reaction Ru(PhEt)(chd)* + O* → Ru(PhEt)* + cyclo[CH(O)CH2CH2CHCHCH]* on Ru(10-15), PhEt: ethylbenzene, chd: 1,3-cyclohexadiene | rev-vdW-DF2 (remark: this method missed its lab check; a bond is so stretched that an adsorbate may be little more than its pieces; the barrier may be far too high, as the path may not begin at the reactant's lowest pose; the path may not begin at the reactant's pose; DFT didn't follow the whole path) | activation barrier with respect to the separately adsorbed reactants: 3.33 eV
InGaZnO$_4$ (amorphous, low density, 4.75 g/cm³), Ga atom (bonded to 4 O at 1.82 to 1.89 Å) (the lower in coupling of 2 such), defect-free, quenched sample 5 | HSE06 on r²SCAN geometries (remark: such values missed their lab check; a learned potential made the glass) | ⁷¹Ga C_Q: 15.0 MHz
diffusion of subsurface O toward the Ir(111) surface, the most weakly bound atom of an adsorbed layer of 5.2 O atoms/nm² (3 per cell), with the others left on the surface, from its most stable site up to 2.15 Å deep to that on the surface | RPBE on rescaled rev-vdW-DF2 geometries (remark: not checked against measurements) | energy barrier for the entire pathway, neglecting zero-point vibrational energy: 0.24 eV
bond scission of adsorbed CHNH that gives CNH* and H* on cobalt (0001) | optB88-vdW//rev-vdW-DF2 (remark: not checked against measurements) | ΔE$_r$ (each adsorbed species calculated separately): 0.06 eV
Si, nearest-neighbor $\mathrm{As_{Si}}$–$\mathrm{F_{i}}$ pair, charge +1, spin 1/2, about Cs symmetry, nucleus: Si with 3 Si at 2.34 to 2.35 Å and 1 As at 2.39 Å, 3.44 Å from the atom with the most spin | HSE06 (remark: this charge is never the stable one; probably depends on the cell's size; the isotropic part lacks core polarization) | A$_{iso}$(²⁹Si): -22.4 MHz | A$_{dip}$(²⁹Si) (A∥ = A$_{iso}$ + 2A_dip): 0.26 MHz
amorphous Si$_3$N$_4$ with surface densities of 4.3 NH$_2$ and 4.3 NH per nm², reaction [C6H4N3]* + HfCp(NMe2)3 → NMe2* + [C6H4N3]Hf(C5H5)(NMe2)2 (HfCp(NMe2)3 = (cyclopentadienyl)tris(dimethylamido)hafnium) at a full inhibitor layer of benzotriazole (bound by benzotriazole + NH2* → C6H4N3* + NH3; 3.4 per nm²), 1.16 nm² cell, gas at 10 Pa | transition-state theory on ωB97M-V//r²SCAN+rVV10 (remark: not checked against measurements; from a constrained structure, not a true saddle; its edge-sharing tetrahedra may be unusually reactive; one patch of a glass that a learned potential made; the final products' energy is unknown; the slab has a lower form; with estimated vibrations) | log10 of the net turnover frequency in s⁻¹ at 150 °C, neglecting competing reactions: -53.3 | log10 of the net turnover frequency in s⁻¹ at 250 °C, neglecting competing reactions: -43.9 | log10 of the net turnover frequency in s⁻¹ at 350 °C, neglecting competing reactions: -37.6
IrAl (Pm-3m), free-standing 3.14 nm thick (100) film, 21 atomic layers, both faces Al-terminated | r2SCAN (remark: magnetic here, unlike the bulk, perhaps spuriously) | density of states at the Fermi level: 0.194 states/(eV atom)
Σ73 (661)[1-10] symmetric tilt grain boundary in fcc Cu | PBEsol (remark: the same calculation in r2SCAN missed its lab check) | grain boundary energy per unit area: 0.726 J m⁻²